formula & space group & system & functional & result & lab value \\
\hline
ordered Mg0.5Zn0.5F2 & I4_1/a, No. 88 & - & PET-OMat-S (machine-learned potential) & lowest zone-center optical phonon frequency (negative if imaginary) -106.2 cm^-1 & - \\
ordered GaSe0.5S0.5 & P-6m2, No. 187 & - & PBE+D3(BJ) & lowest zone-center optical phonon frequency (negative if imaginary) 21.32 cm^-1 & - \\
hcp Sc & P6_3/mmc, No. 194 & at 3 GPa & PET-OMat-S (machine-learned potential) & lowest zone-center optical phonon frequency (negative if imaginary) 128.7 cm^-1 & - \\
Al4PAs3 & I-42m & - & GFN1-xTB (tight binding) & lowest zone-center optical phonon frequency (negative if imaginary) 67.46 cm^-1 & - \\
ordered AlAs0.875Sb0.125 & Pm, No. 6 & biaxial ε_∥ = +1%, (001) plane & PBEsol & lowest zone-center optical phonon frequency (negative if imaginary) 53.62 cm^-1 & - \\
L10 NiZn & - & -1% uniaxial deformation along [110] & PBE & lowest zone-center optical phonon frequency (negative if imaginary) 202.3 cm^-1 & - \\
RbGeBr2I & P4/mmm & - & PBE+D3(BJ) & lowest zone-center optical phonon frequency (negative if imaginary) -60.60 cm^-1 & - \\
AgLiCl2 & R-3m, No. 166 & - & PET-OMat-S (machine-learned potential) & lowest zone-center optical phonon frequency (negative if imaginary) 60.97 cm^-1 & - \\
TiAg & P4/nmm, No. 129 & keeping the TiCu lattice & EAM (force field) & lowest zone-center optical phonon frequency (negative if imaginary) 174.0 cm^-1 & - \\
CuZnO2 & P4/mmm, No. 123 & - & MACE-MPA-0 (machine-learned potential) & lowest zone-center optical phonon frequency (negative if imaginary) 115.9 cm^-1 & - \\
ordered Cs0.5Rb0.5Br & P-3m1, No. 164 & - & PBEsol & lowest zone-center optical phonon frequency (negative if imaginary) 45.93 cm^-1; ε_∞ (isotropic average) 2.638 & - \\
Cd3CoS4 & Amm2 & - & PET-OMat-S (machine-learned potential) & lowest zone-center optical phonon frequency (negative if imaginary) 45.24 cm^-1 & - \\
TiHfCN & P4/mmm, No. 123 & +0.8% uniaxial deformation along [001] & PET-OMAD-S (machine-learned potential) & lowest zone-center optical phonon frequency (negative if imaginary) 217.8 cm^-1 & - \\
MnFeCoNi & P4mm, No. 99 & - & PBEsol & lowest zone-center optical phonon frequency (negative if imaginary) 165.3 cm^-1 & - \\
GeSi5 & Pmma, No. 51 & - & GFN1-xTB (tight binding) & lowest zone-center optical phonon frequency (negative if imaginary) 70.97 cm^-1 & - \\
FePt2Ni5 & P4/mmm & - & PET-OMat-S (machine-learned potential) & lowest zone-center optical phonon frequency (negative if imaginary) 98.56 cm^-1 & - \\
omega-phase Ti & - & +0.5% uniaxial deformation along [11-20] & PET-OMAD-S (machine-learned potential) & lowest zone-center optical phonon frequency (negative if imaginary) 111.2 cm^-1 & - \\
CuMnVF6 & P42nm & - & MACE-MPA-0 (machine-learned potential) & lowest zone-center optical phonon frequency (negative if imaginary) 27.59 cm^-1 & - \\
GaSe & - & sheet, +0.8% biaxial strain in its plane & MACE-MPA-0 (machine-learned potential) & lowest zone-center optical phonon frequency (negative if imaginary) 55.85 cm^-1 & - \\
ordered In0.5Ga0.5P0.5As0.5 & R3m, No. 160 & - & PBE & lowest zone-center optical phonon frequency (negative if imaginary) 55.52 cm^-1 & - \\
rock-salt SrTe & Fm-3m, No. 225 & biaxial ε_∥ = -3.6%, (111) plane & PBEsol & lowest zone-center optical phonon frequency (negative if imaginary) 126.0 cm^-1; ε_∞ (isotropic average) 6.427; static refractive index n(0) averaged over directions 2.535; birefringence (n_e − n_o) 0.019 & unstrained SrTe (Fm-3m): refractive index = 2.41 (at 589 nm) \\
Ge2V2Te5 & P-3m1 & - & rVV10 & lowest zone-center optical phonon frequency (negative if imaginary) -44.11 cm^-1 & - \\
ordered Sc0.25In0.375Al0.375N & Cmm2, No. 35 & - & LDA & lowest zone-center optical phonon frequency (negative if imaginary) 96.39 cm^-1 & - \\
rutile SnO2 & P4_2/mnm, No. 136 & shear strain of +1.2% between the [100] and [001] directions & AM05 & lowest zone-center optical phonon frequency (negative if imaginary) 53.59 cm^-1 & - \\